Computed values

When the reaction AlH3(N(CH3)3)* → AlH3* + N(CH3)3* on Mo(110) precovered with 2.3 acac per nm² (1.75 nm² cell, acac: acetylacetonate) is calculated with RPBE//rev-vdW-DF2 (remark: it may split as it lands; the layer has a lower arrangement that the search missed; only an estimate, as no saddle converged), the activation barrier from the adsorbed reactant is 0.71 eV.

When the loss of one H atom from adsorbed NH3 to the Ru(0001) surface, leaving NH2* and H*, at a CO precoverage of 9.8 per nm² (1.02 nm² cell) is calculated with optB88-vdW//rev-vdW-DF2 (remark: the same calculation in rev-vdW-DF2 missed its lab check on clean surfaces' barriers), the activation barrier from the adsorbed reactant is 1.74 eV, the reverse activation barrier from the separately adsorbed products is 1.24 eV and the energy of the transition state less that on the clean surface, both relative to the gas is -0.05 eV.

When the reaction Ir(hfac)(CO)2* → Ir(CO)2* + hfac* on Ir(211) precovered with 5.5 H per nm² (1.82 nm² cell, hfac: hexafluoroacetylacetonate) is calculated with optB88-vdW//rev-vdW-DF2 (remark: the same calculation in rev-vdW-DF2 missed its lab check on clean surfaces' barriers), the activation barrier from the adsorbed reactant is 0.25 eV, the energy of the transition state relative to the gas-phase reactant is -2.55 eV and the energy of the transition state less that on the clean surface, both relative to the gas is 1.32 eV.